Computed values

antimony triiodide (SbI$_{3}$), two-dimensional structure | PBE+D3(BJ) | VBM depth below vacuum 6.03 eV